First-principles data

Task: estimate the r2SCAN+rVV10 result for AlNbCl8 (C2/m).
Answer: K0 11 GPa

Q: What does hybrid DFT (HSE06) give for ScCrO₃ (R3c)?
A: The computed lowest direct bandgap is 4.62 eV, the calculated density is 4.59 g/cc and the formation energy with respect to competing phases is 40 meV per atom.

Task: estimate the HSE06 with spin-orbit coupling where it matters, over all directions result for CaScAl₃O₇ (P1̄) (carriers: electrons).
Answer: effective mass of electrons 0.49 m_0

Q: What does DFT (r2SCAN) give for the (0001) surface of AlSi2S (P-3m1)?
A: The γ_surf is 0.0 J/m2.

Q: What does DFT (r2SCAN) give for KHg2AlO4 (P2/c)?
A: The calculated density is 6.08 g/cc, the formation energy with respect to competing phases is 83 meV per atom and the crystal binding energy relative to isolated atoms is 3.60 eV atom⁻¹.

Q: What does r2SCAN+rVV10 give for Li₅In₂SbTe₂Se₂S₄ (P2)?
A: The magnetic moment is 0.0 Bohr magnetons per atom.

Task: estimate the r2SCAN+rVV10 result for ZnInI₃ (P4₂/nmc).
Answer: magnetic moment 0.0 Bohr magnetons per atom

Q: What does hybrid DFT (HSE06) give for Mg₂SiTe₄ (I4̄)?
A: The computed lowest direct bandgap is 2.35 eV and the computed energy gap including spin-orbit interaction is 1.87 eV.